Relaxed structures from a DFT study of these cases:
- a Si dangling bond (backed by three Si, a centre of the Pb family) with P in place of the Si near the interface of SiO2 on Si(110)
- a Si dangling bond (backed by three Si, a centre of the Pb family) near the interface of SiO2 on Si(110)

They can include metastable forms and reference structures, such as a clean host or a free molecule. Learned potentials proposed many of the starting structures, and made any amorphous part.

A periodic cell (H5O73PSi151), relaxed in r2SCAN:
230
Lattice="10.8886 0 0 0 11.5491 0 -0.1241 0.8352 31.0585" pbc="T T T"
Si 1.533 4.102 0.525
Si 7.924 2.152 0.623
Si 7.957 6.083 0.64
P 2.836 9.863 0.645
Si 1.562 0.219 0.656
Si 2.883 6.074 0.694
Si 1.503 7.99 0.741
Si 6.63 0.195 0.821
Si 2.918 2.171 0.761
Si 6.673 4.13 0.845
Si 8.076 9.918 0.819
Si 6.685 8.039 0.86
Si 9.51 2.189 2.419
Si 0.031 4.112 2.422
Si 9.527 6.043 2.439
Si 0.016 0.278 2.49
Si -0.006 7.971 2.563
Si 3.929 9.884 2.649
Si 9.533 9.907 2.639
Si 5.321 0.235 2.736
Si 4.078 6.033 2.708
Si 4.052 2.208 2.787
Si 5.407 4.114 2.784
Si 5.355 8.007 2.759
Si 8.178 2.182 4.434
Si 8.181 6.048 4.443
Si 1.284 0.279 4.508
Si 1.282 4.122 4.466
Si 1.29 7.96 4.542
Si 6.793 0.261 4.559
Si 2.631 2.201 4.613
Si 6.841 4.116 4.594
Si 2.648 6.04 4.557
Si 6.808 7.975 4.586
Si 2.623 9.895 4.574
Si 8.166 9.899 4.564
Si 9.486 2.189 6.41
Si 10.835 4.122 6.414
Si 9.483 6.05 6.42
Si 5.415 0.274 6.473
Si 10.845 0.272 6.456
Si 4.05 2.201 6.489
Si 5.431 4.119 6.484
Si 4.052 6.037 6.458
Si 5.416 7.965 6.487
Si 10.845 7.965 6.477
Si 4.05 9.895 6.461
Si 9.496 9.895 6.494
Si 8.127 2.195 8.349
Si 1.324 4.121 8.347
Si 1.337 0.27 8.375
Si 6.765 0.271 8.399
Si 2.692 2.2 8.404
Si 6.769 4.12 8.41
Si 2.696 6.04 8.383
Si 8.123 6.048 8.356
Si 1.338 7.966 8.39
Si 6.761 7.97 8.418
Si 2.7 9.893 8.398
Si 8.123 9.894 8.403
Si 4.046 2.197 10.328
Si 9.496 2.193 10.271
Si -0.036 4.124 10.275
Si 5.41 4.121 10.331
Si 4.05 6.046 10.314
Si 9.494 6.051 10.276
Si -0.023 7.97 10.318
Si 5.411 7.972 10.348
Si 4.049 9.894 10.337
Si 9.502 9.892 10.312
Si -0.029 11.817 10.3
Si 5.407 11.82 10.322
Si 2.673 2.196 12.237
Si 8.136 2.192 12.198
Si 1.322 4.129 12.206
Si 6.781 4.123 12.242
Si 2.691 6.05 12.232
Si 8.139 6.052 12.207
Si 8.151 9.893 12.239
Si 1.323 11.813 12.237
Si 6.781 11.809 12.233
Si 1.328 7.974 12.26
Si 6.778 7.981 12.275
Si 2.692 9.897 12.271
Si 4.064 2.181 14.132
Si 9.514 2.19 14.101
Si -0.032 4.121 14.131
Si 4.077 6.066 14.137
Si 9.494 6.058 14.127
Si 5.407 4.111 14.158
Si -0.026 7.974 14.198
Si 5.412 7.992 14.211
Si 4.032 9.902 14.224
Si 9.493 9.889 14.176
Si -0.028 11.813 14.169
Si 5.414 11.82 14.151
Si 8.205 2.199 16.034
Si 1.453 4.104 15.964
Si 2.712 6.064 16.036
Si 8.069 6.05 15.996
Si 2.767 2.163 16.076
Si 6.779 4.093 16.067
Si 8.075 9.905 16.061
Si 1.32 11.846 16.111
Si 6.778 11.853 16.064
Si 1.297 7.966 16.165
Si 6.701 7.987 16.195
Si 2.668 9.897 16.181
Si 9.497 5.938 17.819
Si 9.629 2.328 17.936
Si 0.169 4.191 17.866
Si 4.115 2.18 18.023
Si 5.45 4.109 18.026
Si 4.026 5.985 17.976
Si 10.679 7.961 18.017
Si 9.416 9.961 17.964
Si -0.051 11.82 18.048
Si 5.456 11.797 18.011
Si 5.284 7.938 18.163
Si 3.99 9.973 18.169
O 8.581 2.76 19.14
O 8.585 5.515 19.137
H 3.208 2.186 19.211
O 0.995 4.335 19.303
O 3.082 5.953 19.324
O 6.43 11.709 19.338
O 6.364 4.134 19.409
O 8.536 10.091 19.36
O 0.856 11.608 19.408
O 6.1 7.668 19.591
O 3.127 10.284 19.554
Si 7.951 4.139 19.721
Si 1.896 5.332 20.219
Si 0.276 7.923 20.305
Si 7.434 10.848 20.264
Si 1.765 10.662 20.365
O 1.024 6.561 20.802
O 1.057 9.268 20.77
H 9.838 7.949 20.948
Si 6.115 8.181 21.12
O 6.664 9.703 21.11
O 8.295 4.122 21.275
O 8.094 11.89 21.309
O 2.504 4.511 21.458
O 1.96 11.468 21.741
O 4.63 8.217 21.782
O 6.986 7.199 22.093
O 3.111 2.104 22.379
O 4.962 3.988 22.363
Si 3.367 3.695 22.525
Si 8.742 4.602 22.731
Si 7.713 0.839 22.801
O 6.617 2.018 22.798
O 9.2 6.164 22.797
Si 2.096 0.983 22.948
O 9.985 3.727 23.249
Si 8.111 7.27 23.277
O 0.723 1.697 23.43
Si 6.094 3.422 23.391
Si 4.453 8.34 23.389
O 8.425 8.865 23.438
O 9.046 1.286 23.569
O 7.383 4.381 23.608
O 7.033 11.17 23.585
O 3.208 9.279 23.759
Si 10.227 2.298 23.974
O 4.137 6.865 24
O 5.828 8.929 24.027
O 2.943 4.067 24.054
Si 7.24 9.71 24.196
O 2.694 11.776 24.253
H 0.376 9.206 24.62
O 0.79 10.07 24.617
O 5.349 3.283 24.834
O 7.847 6.849 24.841
Si 2.39 10.263 24.754
Si 3.9 3.811 25.346
Si 3.625 6.71 25.534
O 10.144 2.541 25.582
O 2.021 6.984 25.62
O 7.614 9.9 25.757
O 10.305 7.176 25.928
O 9.103 4.893 26.144
O 4.006 5.244 26.104
Si 8.827 6.486 26.084
O 3.256 2.697 26.305
O 2.87 10.018 26.287
H 6.758 12.249 26.315
O 4.391 7.855 26.366
Si 0.831 7.009 26.711
Si 9.481 3.44 26.754
Si 6.809 10.87 26.795
O 5.324 10.295 26.954
Si 4.089 9.288 27.061
O 8.135 2.803 27.405
O 8.139 7.045 27.432
O 1.369 1.32 27.579
O 0.914 5.677 27.59
Si 2.661 2.27 27.731
O 1.058 8.21 27.752
O 10.48 3.561 28.029
O 7.518 10.806 28.247
O 9.893 11.996 28.387
O 2.194 3.6 28.538
O 9.743 9.389 28.533
O 3.755 1.456 28.605
Si 0.815 4.442 28.602
O 3.867 8.915 28.622
O 7.373 4.954 28.71
Si 0.582 12.082 28.745
O 5.929 2.834 28.845
Si 7.45 3.355 28.768
Si 7.412 6.554 28.783
O 1.188 10.586 28.813
O 5.903 7.144 28.864
Si 0.425 9.165 28.867
Si 8.968 10.763 28.91
Si 4.764 8.015 29.629
Si 4.817 2.023 29.681
O 8.299 2.909 30.089
O 0.582 4.905 30.136
O 8.29 6.987 30.09
O 0.747 1.202 30.217
O 3.765 7.025 30.439
O 0.565 8.613 30.378
O 5.555 0.857 30.521
O 8.873 10.848 30.516
O 5.535 9.016 30.633
O 4.021 2.988 30.708
H 5.581 5.027 30.778

A periodic cell (H5O73PSi151, charge +1, net moment 1 μB), relaxed in r2SCAN:
230
Lattice="10.8886 0 0 0 11.5491 0 -0.1241 0.8352 31.0585" pbc="T T T"
Si 1.526 4.101 0.514
Si 1.557 0.23 0.638
Si 7.92 2.151 0.611
Si 7.951 6.083 0.63
Si 2.88 6.068 0.684
Si 1.493 7.984 0.729
P 2.814 9.861 0.661
Si 6.62 0.196 0.812
Si 2.919 2.175 0.75
Si 6.666 4.131 0.837
Si 8.072 9.919 0.806
Si 6.676 8.043 0.85
Si 9.505 2.192 2.408
Si 0.028 4.11 2.413
Si 9.519 6.044 2.432
Si 0.015 0.275 2.482
Si 10.876 7.969 2.559
Si 3.925 9.888 2.645
Si 9.527 9.91 2.628
Si 5.318 0.236 2.731
Si 4.073 6.038 2.702
Si 4.047 2.213 2.78
Si 5.406 4.113 2.777
Si 5.355 8.004 2.758
Si 8.178 2.178 4.424
Si 8.181 6.046 4.438
Si 1.282 0.283 4.496
Si 1.277 4.125 4.457
Si 1.284 7.961 4.534
Si 6.789 0.263 4.553
Si 2.632 2.2 4.609
Si 6.837 4.12 4.589
Si 2.649 6.035 4.554
Si 6.804 7.978 4.585
Si 2.62 9.89 4.578
Si 8.166 9.896 4.558
Si 9.484 2.191 6.401
Si 10.838 4.117 6.409
Si 9.481 6.051 6.416
Si 5.417 0.27 6.47
Si 10.848 0.266 6.451
Si 4.047 2.203 6.486
Si 5.433 4.114 6.482
Si 4.049 6.039 6.457
Si 5.418 7.961 6.489
Si 10.845 7.959 6.477
Si 4.047 9.897 6.46
Si 9.494 9.896 6.487
Si 8.133 2.187 8.346
Si 1.321 4.121 8.344
Si 1.334 0.272 8.372
Si 6.765 0.271 8.395
Si 2.695 2.195 8.403
Si 6.769 4.12 8.408
Si 2.699 6.034 8.384
Si 8.129 6.042 8.356
Si 1.335 7.968 8.39
Si 6.762 7.969 8.418
Si 2.7 9.888 8.401
Si 8.128 9.887 8.404
Si 4.047 2.196 10.327
Si 9.496 2.192 10.271
Si -0.032 4.117 10.277
Si 5.415 4.113 10.332
Si 4.051 6.045 10.314
Si 9.494 6.05 10.278
Si -0.02 7.963 10.323
Si 4.048 9.893 10.338
Si 9.501 9.891 10.314
Si -0.025 11.81 10.303
Si 5.412 11.812 10.324
Si 5.415 7.965 10.352
Si 2.678 2.188 12.24
Si 8.139 2.185 12.201
Si 1.325 4.127 12.207
Si 6.782 4.121 12.245
Si 2.696 6.043 12.235
Si 8.143 6.046 12.209
Si 8.154 9.887 12.244
Si 1.324 11.811 12.24
Si 6.781 11.808 12.235
Si 1.33 7.972 12.264
Si 6.779 7.979 12.279
Si 2.696 9.889 12.277
Si 4.066 2.179 14.135
Si 9.516 2.187 14.104
Si -0.028 4.115 14.133
Si 4.08 6.063 14.14
Si 9.496 6.054 14.129
Si 5.411 4.104 14.163
Si -0.022 7.967 14.204
Si 5.416 7.986 14.217
Si 4.034 9.898 14.23
Si 9.495 9.886 14.18
Si -0.024 11.807 14.174
Si 5.417 11.813 14.157
Si 8.208 2.193 16.038
Si 1.455 4.101 15.966
Si 8.072 6.044 15.997
Si 2.716 6.058 16.038
Si 2.77 2.157 16.081
Si 6.779 4.089 16.073
Si 8.079 9.898 16.066
Si 1.322 11.843 16.116
Si 6.781 11.849 16.067
Si 1.298 7.962 16.171
Si 6.705 7.983 16.199
Si 2.671 9.891 16.187
Si 9.499 5.936 17.821
Si 9.631 2.324 17.942
Si 0.172 4.187 17.871
Si 4.117 2.175 18.028
Si 5.45 4.105 18.034
Si 4.027 5.983 17.981
Si 10.683 7.956 18.023
Si 9.419 9.957 17.971
Si 5.46 11.792 18.016
Si -0.048 11.816 18.055
Si 5.288 7.933 18.169
Si 3.993 9.969 18.175
O 8.578 2.758 19.138
O 8.582 5.511 19.132
H 3.204 2.174 19.211
O 1 4.333 19.303
O 3.077 5.958 19.32
O 6.439 11.708 19.335
O 6.365 4.132 19.413
O 8.536 10.084 19.361
O 0.863 11.603 19.408
O 6.104 7.665 19.591
O 3.129 10.279 19.555
Si 7.952 4.137 19.727
Si 1.899 5.33 20.224
Si 0.277 7.921 20.315
Si 7.438 10.845 20.269
Si 1.769 10.659 20.372
O 1.021 6.556 20.805
O 1.059 9.265 20.772
H 9.834 7.95 20.948
Si 6.115 8.178 21.123
O 6.661 9.702 21.107
O 8.306 4.123 21.275
O 8.1 11.888 21.307
O 2.513 4.509 21.455
O 1.966 11.468 21.743
O 4.628 8.213 21.778
O 6.988 7.197 22.091
O 3.12 2.104 22.374
O 4.97 3.989 22.361
Si 3.376 3.693 22.525
Si 8.75 4.604 22.734
Si 7.719 0.839 22.801
O 6.626 2.02 22.793
O 9.204 6.166 22.798
Si 2.104 0.986 22.949
O 9.993 3.729 23.249
Si 8.111 7.271 23.277
O 0.732 1.7 23.429
Si 6.101 3.422 23.39
Si 4.451 8.34 23.386
O 8.425 8.865 23.438
O 9.054 1.285 23.564
O 7.39 4.381 23.608
O 7.037 11.172 23.584
O 3.205 9.278 23.755
Si 10.234 2.298 23.971
O 4.138 6.865 23.999
O 5.826 8.932 24.022
O 2.949 4.066 24.052
Si 7.239 9.711 24.195
O 2.702 11.778 24.254
H 0.372 9.215 24.579
O 0.789 10.078 24.612
Si 2.389 10.265 24.749
O 5.356 3.283 24.833
O 7.843 6.848 24.84
Si 3.907 3.813 25.344
Si 3.626 6.708 25.532
O 10.148 2.539 25.58
O 2.022 6.979 25.617
O 7.606 9.9 25.758
O 10.303 7.175 25.925
O 9.101 4.892 26.142
O 4.011 5.244 26.103
Si 8.826 6.485 26.078
O 3.262 2.699 26.305
O 2.866 10.02 26.283
H 6.747 12.252 26.312
O 4.388 7.855 26.368
Si 9.481 3.439 26.746
Si 0.829 7.009 26.703
Si 6.801 10.872 26.791
O 5.319 10.294 26.965
Si 4.082 9.289 27.057
O 8.133 2.805 27.399
O 8.139 7.043 27.429
O 1.368 1.32 27.57
O 0.911 5.683 27.594
Si 2.658 2.272 27.724
O 1.055 8.214 27.743
O 10.476 3.56 28.026
O 7.512 10.813 28.246
O 9.89 11.999 28.379
O 2.189 3.598 28.539
O 9.738 9.391 28.533
O 3.745 1.454 28.607
Si 0.81 4.441 28.594
O 3.854 8.914 28.621
O 7.364 4.955 28.718
Si 0.579 12.083 28.732
O 5.93 2.826 28.846
Si 7.448 3.355 28.759
Si 7.409 6.555 28.775
O 1.183 10.588 28.819
O 5.902 7.15 28.866
Si 0.421 9.166 28.856
Si 8.964 10.767 28.9
Si 4.755 8.016 29.62
Si 4.813 2.02 29.673
O 8.298 2.911 30.084
O 0.574 4.901 30.133
O 8.286 6.991 30.087
O 0.742 1.208 30.207
O 3.761 7.021 30.435
O 0.562 8.608 30.37
O 5.54 0.851 30.522
O 8.87 10.857 30.51
O 5.514 9.017 30.637
O 4.026 2.992 30.707
H 5.573 5.023 30.773

A periodic cell (H5O73PSi151, charge +2), relaxed in r2SCAN:
230
Lattice="10.8886 0 0 0 11.5491 0 -0.1241 0.8352 31.0585" pbc="T T T"
Si 1.52 4.105 0.501
Si 1.552 0.243 0.62
Si 7.917 2.15 0.6
Si 7.947 6.083 0.621
Si 2.92 2.181 0.738
Si 2.878 6.066 0.675
Si 1.485 7.982 0.722
P 2.795 9.862 0.676
Si 6.612 0.197 0.805
Si 6.659 4.134 0.828
Si 6.668 8.047 0.843
Si 8.071 9.922 0.795
Si 9.5 2.196 2.398
Si 0.025 4.111 2.405
Si 9.513 6.047 2.428
Si 0.015 0.274 2.474
Si 10.87 7.968 2.559
Si 3.921 9.892 2.643
Si 9.522 9.915 2.619
Si 5.315 0.239 2.728
Si 4.068 6.044 2.696
Si 4.041 2.217 2.773
Si 5.404 4.113 2.77
Si 5.356 8.003 2.757
Si 8.178 2.175 4.415
Si 1.273 4.128 4.448
Si 8.181 6.045 4.434
Si 1.281 0.287 4.486
Si 6.785 0.266 4.548
Si 1.28 7.963 4.53
Si 2.632 2.2 4.605
Si 6.833 4.124 4.585
Si 2.649 6.032 4.551
Si 6.801 7.981 4.585
Si 2.617 9.886 4.582
Si 8.166 9.895 4.553
Si 10.85 0.261 6.446
Si 9.482 2.194 6.392
Si 10.84 4.114 6.404
Si 9.479 6.052 6.412
Si 5.417 0.268 6.469
Si 4.045 2.205 6.482
Si 5.434 4.11 6.48
Si 4.047 6.042 6.455
Si 5.418 7.959 6.491
Si 10.845 7.955 6.479
Si 4.044 9.899 6.461
Si 9.492 9.898 6.482
Si 8.137 2.181 8.343
Si 1.32 4.122 8.341
Si 1.332 0.274 8.369
Si 6.765 0.271 8.392
Si 2.697 2.19 8.402
Si 6.77 4.12 8.405
Si 2.701 6.029 8.384
Si 8.132 6.037 8.355
Si 1.333 7.969 8.391
Si 6.762 7.969 8.418
Si 2.7 9.884 8.404
Si 8.131 9.882 8.404
Si 4.048 2.195 10.326
Si 9.496 2.192 10.271
Si -0.028 4.111 10.277
Si 5.42 4.107 10.333
Si 4.052 6.045 10.314
Si 9.494 6.049 10.279
Si -0.019 7.958 10.328
Si 4.047 9.893 10.34
Si 9.5 9.892 10.315
Si -0.022 11.805 10.306
Si 5.416 11.806 10.325
Si 5.419 7.959 10.355
Si 2.684 2.18 12.242
Si 8.143 2.179 12.203
Si 1.328 4.124 12.207
Si 6.783 4.12 12.247
Si 2.701 6.036 12.237
Si 8.145 6.04 12.21
Si 8.157 9.881 12.249
Si 1.325 11.81 12.243
Si 6.781 11.808 12.239
Si 1.33 7.97 12.268
Si 6.779 7.978 12.283
Si 2.7 9.883 12.283
Si 4.066 2.178 14.14
Si 9.517 2.186 14.107
Si -0.022 4.108 14.135
Si 4.082 6.061 14.143
Si 9.498 6.052 14.13
Si 5.416 4.098 14.169
Si -0.017 7.96 14.21
Si 5.422 7.979 14.223
Si 4.034 9.896 14.238
Si 9.497 9.885 14.185
Si -0.019 11.802 14.18
Si 5.42 11.806 14.164
Si 8.213 2.188 16.043
Si 1.456 4.102 15.969
Si 8.076 6.036 15.997
Si 2.721 6.053 16.041
Si 2.773 2.151 16.089
Si 6.779 4.087 16.08
Si 8.085 9.891 16.072
Si 1.323 11.84 16.121
Si 6.784 11.847 16.072
Si 1.299 7.961 16.18
Si 6.707 7.981 16.206
Si 2.675 9.887 16.194
Si 9.5 5.937 17.826
Si 0.176 4.184 17.879
Si 4.117 2.171 18.036
Si 9.631 2.322 17.951
Si 5.452 4.101 18.046
Si 4.027 5.983 17.988
Si 10.687 7.951 18.033
Si 9.421 9.955 17.981
Si 5.466 11.788 18.023
Si -0.043 11.812 18.063
Si 5.294 7.93 18.177
Si 3.995 9.967 18.184
O 8.574 2.757 19.137
O 8.58 5.508 19.128
H 3.202 2.16 19.215
O 1.003 4.335 19.305
O 3.071 5.963 19.319
O 6.449 11.708 19.334
O 6.366 4.131 19.421
O 8.538 10.08 19.366
O 0.872 11.601 19.409
O 6.109 7.665 19.595
O 3.132 10.276 19.559
Si 7.954 4.136 19.736
Si 1.901 5.33 20.232
Si 0.279 7.921 20.33
Si 7.441 10.846 20.277
Si 1.774 10.66 20.381
O 1.02 6.554 20.812
O 1.063 9.265 20.776
H 9.833 7.952 20.953
Si 6.115 8.179 21.13
O 6.657 9.704 21.107
O 8.321 4.125 21.278
O 8.105 11.89 21.309
O 2.523 4.507 21.454
O 1.972 11.472 21.745
O 4.626 8.212 21.776
O 6.99 7.198 22.091
O 3.131 2.104 22.375
O 4.978 3.993 22.362
Si 3.385 3.693 22.528
Si 8.759 4.609 22.74
Si 7.726 0.844 22.805
O 6.634 2.025 22.793
O 9.208 6.173 22.799
Si 2.112 0.99 22.954
O 10.003 3.736 23.253
Si 8.113 7.274 23.279
O 0.742 1.707 23.429
Si 6.109 3.426 23.393
Si 4.447 8.342 23.385
O 8.423 8.868 23.44
O 9.065 1.289 23.56
O 7.397 4.386 23.609
O 7.044 11.177 23.587
O 3.198 9.276 23.751
Si 10.243 2.302 23.97
O 4.142 6.867 24
O 5.822 8.94 24.015
O 2.955 4.068 24.053
Si 7.236 9.715 24.196
O 2.707 11.779 24.256
H 0.364 9.224 24.575
O 0.784 10.086 24.606
Si 2.384 10.266 24.745
O 5.362 3.288 24.836
O 7.841 6.85 24.84
Si 3.914 3.817 25.345
Si 3.63 6.711 25.532
O 10.152 2.54 25.58
O 2.026 6.985 25.617
O 7.595 9.9 25.762
O 10.303 7.176 25.922
O 9.101 4.894 26.141
O 4.014 5.248 26.107
Si 8.827 6.487 26.075
H 6.741 0.708 26.31
O 3.268 2.703 26.306
O 2.855 10.016 26.282
O 4.392 7.859 26.37
Si 9.481 3.44 26.741
Si 0.83 7.009 26.698
Si 6.791 10.877 26.79
O 5.308 10.304 26.972
Si 4.075 9.292 27.054
O 8.13 2.808 27.394
O 8.14 7.043 27.428
O 1.367 1.318 27.56
O 0.914 5.679 27.585
Si 2.656 2.272 27.718
O 1.05 8.209 27.747
O 10.471 3.558 28.026
O 7.503 10.818 28.247
O 9.886 12 28.369
O 2.184 3.592 28.543
O 9.73 9.392 28.534
O 3.737 1.452 28.608
Si 0.808 4.44 28.585
O 3.845 8.916 28.62
O 7.355 4.957 28.725
Si 0.574 12.083 28.719
O 5.932 2.819 28.846
Si 7.446 3.357 28.75
Si 7.407 6.558 28.769
O 1.176 10.588 28.822
O 5.903 7.157 28.869
Si 0.413 9.166 28.851
Si 8.957 10.771 28.89
Si 4.749 8.019 29.612
Si 4.809 2.018 29.666
O 8.297 2.915 30.08
O 0.57 4.905 30.126
O 8.284 6.994 30.085
O 0.736 1.211 30.196
O 3.757 7.019 30.43
O 0.553 8.609 30.369
O 5.526 0.846 30.524
O 8.868 10.868 30.504
O 5.496 9.019 30.643
O 4.03 2.995 30.705
H 5.562 5.022 30.768

A periodic cell (H5O73PSi151), relaxed in HSE06:
230
Lattice="10.8886 0 0 0 11.5491 0 -0.1241 0.8352 31.0585" pbc="T T T"
Si 1.534 4.096 0.544
Si 1.569 0.215 0.69
Si 7.926 2.157 0.653
Si 2.882 6.072 0.71
Si 7.955 6.085 0.658
P 2.837 9.861 0.68
Si 6.623 0.204 0.846
Si 2.92 2.169 0.79
Si 1.506 7.99 0.761
Si 8.062 9.922 0.835
Si 6.675 4.132 0.873
Si 6.678 8.038 0.876
Si 9.513 2.189 2.442
Si 0.029 4.112 2.437
Si 0.015 0.277 2.511
Si 9.527 6.043 2.453
Si -0.008 7.971 2.577
Si 9.531 9.906 2.647
Si 4.079 6.032 2.723
Si 3.928 9.883 2.676
Si 5.319 0.235 2.76
Si 4.058 2.211 2.81
Si 5.409 4.117 2.807
Si 5.352 8.006 2.776
Si 8.18 2.183 4.45
Si 1.285 0.279 4.524
Si 1.282 4.124 4.477
Si 8.183 6.049 4.453
Si 6.798 0.261 4.574
Si 2.629 2.203 4.627
Si 6.846 4.117 4.611
Si 2.647 6.041 4.568
Si 1.289 7.961 4.553
Si 6.81 7.975 4.597
Si 2.621 9.895 4.594
Si 8.168 9.898 4.572
Si 9.489 2.19 6.42
Si 10.836 4.124 6.421
Si 9.485 6.051 6.427
Si 5.417 0.275 6.481
Si 10.846 0.273 6.465
Si 4.053 2.202 6.496
Si 5.431 4.12 6.493
Si 4.054 6.038 6.464
Si 5.418 7.966 6.494
Si 10.845 7.965 6.485
Si 4.054 9.895 6.471
Si 9.499 9.895 6.499
Si 1.327 4.122 8.348
Si 1.341 0.271 8.378
Si 6.768 0.272 8.402
Si 2.694 2.201 8.405
Si 8.128 2.197 8.352
Si 6.771 4.121 8.413
Si 2.698 6.041 8.385
Si 8.125 6.049 8.358
Si 1.342 7.968 8.392
Si 6.764 7.97 8.42
Si 2.702 9.894 8.402
Si 8.124 9.895 8.405
Si 4.049 2.198 10.325
Si 9.5 2.194 10.268
Si -0.034 4.126 10.272
Si 5.411 4.122 10.328
Si 4.053 6.047 10.311
Si 9.497 6.052 10.272
Si -0.021 7.971 10.315
Si 5.413 7.972 10.347
Si 4.053 9.894 10.336
Si 9.505 9.892 10.308
Si -0.027 11.818 10.298
Si 5.409 11.821 10.321
Si 2.672 2.196 12.227
Si 8.137 2.193 12.19
Si 1.325 4.131 12.198
Si 6.785 4.125 12.233
Si 2.692 6.052 12.225
Si 8.142 6.053 12.197
Si 8.153 9.894 12.231
Si 1.326 11.812 12.229
Si 6.785 11.809 12.226
Si 1.332 7.975 12.252
Si 6.782 7.982 12.27
Si 2.694 9.898 12.264
Si 4.067 2.181 14.114
Si 9.519 2.19 14.087
Si -0.03 4.123 14.118
Si 5.406 4.112 14.141
Si 4.08 6.069 14.126
Si 9.498 6.06 14.112
Si 5.415 11.82 14.138
Si -0.023 7.975 14.185
Si 5.415 7.993 14.202
Si 4.035 9.901 14.213
Si 9.496 9.889 14.165
Si -0.026 11.813 14.155
Si 1.461 4.105 15.943
Si 8.208 2.199 16.014
Si 6.786 4.093 16.038
Si 2.714 6.067 16.021
Si 8.069 6.053 15.973
Si 8.074 9.905 16.045
Si 6.782 11.853 16.046
Si 2.772 2.163 16.053
Si 1.296 7.966 16.149
Si 1.326 11.847 16.09
Si 6.701 7.987 16.186
Si 2.667 9.896 16.163
Si 0.175 4.195 17.842
Si 9.499 5.937 17.79
Si 9.637 2.331 17.909
Si 9.416 9.969 17.945
Si 4.125 2.179 17.992
Si 5.462 4.104 17.992
Si 4.034 5.976 17.956
Si 10.67 7.963 17.993
Si -0.046 11.825 18.021
Si 5.457 11.793 17.99
Si 5.277 7.938 18.155
Si 3.984 9.977 18.151
O 8.601 2.759 19.119
O 8.59 5.507 19.104
H 3.221 2.193 19.179
O 0.995 4.34 19.279
O 3.103 5.917 19.307
O 8.544 10.112 19.342
O 6.423 11.697 19.319
O 6.377 4.122 19.369
O 0.857 11.617 19.381
O 3.123 10.301 19.531
O 6.08 7.673 19.587
Si 7.96 4.135 19.692
Si 1.902 5.326 20.197
Si 7.433 10.851 20.247
Si 0.282 7.924 20.276
Si 1.759 10.671 20.339
O 1.056 9.273 20.726
O 1.046 6.571 20.761
H 9.854 7.94 20.935
Si 6.116 8.183 21.115
O 6.676 9.697 21.088
O 8.295 4.125 21.246
O 8.076 11.895 21.297
O 2.484 4.511 21.45
O 1.93 11.466 21.725
O 4.639 8.227 21.787
O 6.987 7.205 22.088
O 4.934 3.959 22.346
O 3.063 2.101 22.358
Si 3.339 3.683 22.513
Si 8.719 4.595 22.709
Si 7.694 0.827 22.793
O 6.601 2.005 22.797
O 9.184 6.152 22.788
Si 2.059 0.977 22.934
O 9.946 3.709 23.242
Si 8.106 7.262 23.278
O 0.688 1.683 23.425
Si 6.071 3.411 23.373
Si 4.458 8.344 23.392
O 8.426 8.853 23.44
O 9.02 1.269 23.573
O 7.35 4.382 23.568
O 7.018 11.151 23.564
O 3.23 9.302 23.758
Si 10.195 2.287 23.973
O 2.93 4.053 24.044
O 4.111 6.878 23.999
O 5.839 8.908 24.035
Si 7.243 9.702 24.191
O 2.671 11.782 24.238
H 0.411 9.179 24.618
O 0.807 10.049 24.631
O 5.335 3.282 24.819
O 7.857 6.839 24.843
Si 2.402 10.27 24.754
Si 3.889 3.808 25.334
Si 3.609 6.711 25.532
O 10.116 2.538 25.579
O 2.008 6.978 25.638
O 7.624 9.915 25.743
O 10.298 7.161 25.956
O 3.998 5.242 26.082
Si 8.819 6.478 26.097
O 9.086 4.886 26.156
O 3.253 2.701 26.305
O 2.901 10.035 26.281
H 6.736 12.25 26.304
O 4.378 7.848 26.368
Si 0.824 7.014 26.735
Si 9.477 3.439 26.763
Si 6.819 10.873 26.787
O 5.351 10.268 26.968
Si 4.101 9.283 27.064
O 8.145 2.805 27.441
O 8.125 7.035 27.442
O 1.387 1.322 27.612
O 0.918 5.703 27.638
Si 2.673 2.282 27.739
O 1.049 8.23 27.756
O 10.498 3.571 28.016
O 7.546 10.829 28.227
O 9.915 12.003 28.423
O 2.204 3.614 28.534
O 3.777 1.482 28.608
Si 0.822 4.445 28.615
O 3.878 8.907 28.623
O 9.751 9.402 28.567
O 7.382 4.956 28.739
Si 7.463 3.36 28.802
Si 7.409 6.553 28.801
O 1.201 10.588 28.836
Si 0.603 12.084 28.776
O 5.944 2.845 28.887
O 5.899 7.133 28.883
Si 0.432 9.174 28.887
Si 8.976 10.777 28.925
Si 4.762 8.01 29.641
Si 4.821 2.037 29.704
O 8.308 2.922 30.125
O 8.28 6.99 30.109
O 0.77 1.194 30.248
O 0.589 4.878 30.156
O 0.582 8.618 30.393
O 5.547 0.872 30.55
O 3.757 7.031 30.454
O 8.839 10.86 30.524
O 5.533 9.004 30.647
O 4.01 2.991 30.728
H 5.582 5.022 30.808
